- Cu3BiS4 (space group Pmn21), Mo substituting for Bi, 1 in 4: DFT-r2SCAN lattice constant a 7.537 Å, lattice constant b 6.539 Å, lattice constant c 6.359 Å, mean distance from the doped site to its 4 nearest neighbours 2.298 Å, change in volume per atom -2.856 %
- GeSi7 (space group R3m), In substituting for Si (site 12 of 14), 1 in 42: DFT-r2SCAN lattice constant a 3.883 Å, lattice constant c 76.03 Å, mean distance from the doped site to its 4 nearest neighbours 2.547 Å, change in volume per atom 1.190 %
- HfZr$_{3}$Sb$_{2}$P$_{2}$ (space group P3m1): DFT-r2SCAN lattice constant a 3.836 Å, lattice constant c 13.25 Å
- HfTi$_{2}$SiC$_{4}$ (space group P3m1): DFT-HSE06 lattice constant a 3.366 Å, lattice constant c 10.54 Å, density 5.622 g/cm³, mean distance to the nearest neighbour 1.980 Å, shortest distance between two atoms 1.848 Å
- Pd-Ag compound Pd$_{3}$Ag$_{7}$ (space group P$\bar{1}$), point defect $\mathrm{Pt_{Ag}}$ (site 3 of 4), sublattice concentration 1/21: DFT-r2SCAN lattice constant a 4.063 Å, lattice constant b 5.689 Å, lattice constant c 7.516 Å, mean distance from the doped site to its 12 nearest neighbours 2.832 Å, change in volume per atom -0.466 %
- A15 Mo$_{3}$Pt (space group Pm$\bar{3}$n), point defect $\mathrm{Au_{Pt}}$, sublattice concentration 1/8: DFT-r2SCAN lattice constant a 4.990 Å, mean distance from the doped site to its 12 nearest neighbours 2.805 Å, change in volume per atom 0.306 %
- Ra-Sn compound Ra$_{2}$Sn (space group Fm$\bar{3}$m): DFT-HSE06 lattice constant a 8.659 Å, density 5.839 g/cm³, mean distance to the nearest neighbour 3.749 Å, shortest distance between two atoms 3.749 Å
- H6K2Mn (space group Fm-3m, #225): DFT-r2SCAN lattice constant a 8.139 Å
- Mn-Pd-Ga compound MnPd$_{9}$Ga$_{2}$ (space group P4/mmm): DFT-r2SCAN (remark: not the ground state) lattice constant a 3.916 Å, lattice constant c 11.50 Å
- 1T-silicon ditelluride, point defect $\mathrm{As_{Te}}$, sublattice concentration 1/36: r2SCAN+D3(BJ) lattice constant a 3.762 Å, lattice constant c 6.745 Å, mean distance from the doped site to its 3 nearest neighbours 2.477 Å, change in volume per atom -0.813 %
- mercury nitride HgN$_{2}$ (space group C2/m): DFT-r2SCAN lattice constant a 3.553 Å, lattice constant b 5.932 Å, lattice constant c 7.643 Å
- hafnium nickel arsenide Hf$_{2}$Ni$_{9}$As (space group P4/mmm), point defect $\mathrm{Bi_{As}}$, sublattice concentration 1/4: DFT-r2SCAN lattice constant a 3.670 Å, lattice constant c 10.99 Å, mean distance from the doped site to its 12 nearest neighbours 2.646 Å, change in volume per atom 1.707 %
- Mn3Rh2Pt (space group P-3m1): DFT-PBEsol lattice constant a 4.271 Å, lattice constant c 10.46 Å, density 11.37 g/cm³, mean distance to the nearest neighbour 2.597 Å, shortest distance between two atoms 2.582 Å
- hafnium titanium niobium nitride HfTi$_{2}$NbN$_{4}$ (space group Cmmm), point defect $\mathrm{S_{N}}$ (next to 2 Hf, 2 Nb and 2 Ti), sublattice concentration 1/16: DFT-r2SCAN lattice constant a 6.275 Å, lattice constant b 8.792 Å, lattice constant c 3.137 Å, mean distance from the doped site to its 6 nearest neighbours 2.432 Å, change in volume per atom 3.854 %
- In$_{2}$Ga$_{6}$Se$_{7}$S (space group Cm): HSE06+D3 lattice constant a 20.02 Å, lattice constant b 3.799 Å, lattice constant c 13.21 Å, density 4.913 g/cm³, mean distance to the nearest neighbour 2.461 Å, β of the conventional cell 124.0 °
- Ti4AuC2As (space group P-6m2): DFT-r2SCAN lattice constant a 3.133 Å, lattice constant c 12.77 Å
- Y4HfZrO10 (space group P-1), Cl substituting for O (site 4 of 5), 1 in 20: DFT-r2SCAN lattice constant a 5.482 Å, lattice constant b 6.620 Å, lattice constant c 7.566 Å, mean distance from the doped site to its 3 nearest neighbours 2.672 Å, change in volume per atom 1.890 %
- Pd-Al compound Pd$_{13}$Al$_{9}$ (space group P$\bar{3}$m1), point defect $\mathrm{Co_{Pd}}$ (site 1 of 4), sublattice concentration 1/26: DFT-r2SCAN lattice constant a 8.332 Å, lattice constant c 5.405 Å, mean distance from the doped site to its 14 nearest neighbours 2.854 Å, change in volume per atom -0.621 %
- radium iron tantalum oxide Ra$_{2}$FeTaO$_{6}$ (space group Fm$\bar{3}$m): DFT-r2SCAN (remark: not the ground state) lattice constant a 8.225 Å
- cesium nickel sulfide Cs$_{2}$Ni$_{3}$S$_{4}$ (space group Amm2): DFT-r2SCAN lattice constant a 30.56 Å, lattice constant b 5.845 Å, lattice constant c 10.13 Å
- Zn$_{4}$S$_{3}$Se (space group P6$_{3}$mc), point defect $\mathrm{Br_{Se}}$, sublattice concentration 1/6: DFT-r2SCAN lattice constant a 3.873 Å, lattice constant c 25.47 Å, mean distance from the doped site to its 4 nearest neighbours 2.664 Å, change in volume per atom 1.708 %
- chromium manganese ruthenium antimonide CrMnRuSb (space group F$\bar{4}$3m): DFT-PBEsol (remark: doubtful) lattice constant a 6.097 Å, density 9.665 g/cm³, mean distance to the nearest neighbour 2.640 Å, shortest distance between two atoms 2.640 Å
- calcium magnesium palladium arsenide Ca$_{2}$MgPd$_{3}$As$_{4}$ (space group P$\bar{4}$m2): DFT-r2SCAN lattice constant a 4.250 Å, lattice constant c 10.87 Å
- austenite (elemental iron): DFT-r2SCAN lattice constant a 3.653 Å; vs experimental value: a = 3.647 Å (γ, fcc, phase stable above 912 C)